Compound  Symmetry  Case  Theory  Remark  A_iso(⁸⁹Y) [MHz]  ⁸⁹Y uniaxial hyperfine constant (A∥ − a_iso)/2 [MHz]
cubic Y2O3  Ia-3, #206  H interstitial complexed with N replacing O (H_i–N_O), charge +1, spin 1/2, about C1 symmetry, nucleus: Y with 5 O at 2.19 to 2.34 Å, 1 N at 2.40 Å and 1 H at 2.66 Å, 2.4 Å from the atom with the most spin  HSE06  this charge is never the stable one; the isotropic part lacks core polarization  5.19  -0.88